DFT results

[RPBE] γ′-Fe3PdN: C44 = 92.60 GPa, highest spin moment of any atom = 2.752 Bohr magnetons, Poisson's ratio (Voigt–Reuss–Hill average) = 0.295, vL (polycrystal) = 6.255 km s⁻¹, vt (polycrystal) = 3.373 km s⁻¹, ΘD (elastic) = 489.6 K
[PET-OMAD-S (machine-learned potential)] hexagonal ordered Ta0.5Nb0.5N (P-6): C44 = 183.7 GPa, Poisson's ratio (Voigt–Reuss–Hill average) = 0.262, vL (polycrystal) = 6.709 km s⁻¹, vt (polycrystal) = 3.810 km s⁻¹, ΘD (elastic) = 562.5 K
[SevenNet-l3i5 (machine-learned potential)] tetragonal Ni3Os (I4/mmm): C44 = 144.6 GPa, Poisson's ratio (Voigt–Reuss–Hill average) = 0.360, vL (polycrystal) = 5.984 km s⁻¹, vt (polycrystal) = 2.798 km s⁻¹, ΘD (elastic) = 413.6 K
[PET-OMAD-S (machine-learned potential)] tetragonal TiMoRu2 (P4/mmm): C44 = 116.9 GPa
[MACE-MPA-0 (machine-learned potential)] tetragonal Mn3Ag2Zn5 (P4/mmm): C44 = 61.80 GPa, Poisson's ratio (Voigt–Reuss–Hill average) = 0.308, vL (polycrystal) = 4.243 km s⁻¹, vt (polycrystal) = 2.236 km s⁻¹, ΘD (elastic) = 304.3 K
[EAM (force field)] tetragonal CoCu3 (I4/mmm): C44 = 86.65 GPa, Poisson's ratio (Voigt–Reuss–Hill average) = 0.311, vL (polycrystal) = 4.769 km s⁻¹, vt (polycrystal) = 2.499 km s⁻¹, ΘD (elastic) = 367.2 K
[PET-MAD-S 1.6+D3(BJ) (machine-learned potential)] rhombohedral ScSbSe2Te (R3m): C44 = 23.75 GPa, Poisson's ratio (Voigt–Reuss–Hill average) = 0.233
[MACE-MPA-0 (machine-learned potential)] tetragonal HfGeO4 (I-4m2): C44 = 55.32 GPa, Poisson's ratio (Voigt–Reuss–Hill average) = 0.334, vL (polycrystal) = 6.033 km s⁻¹, vt (polycrystal) = 3.012 km s⁻¹, ΘD (elastic) = 432.2 K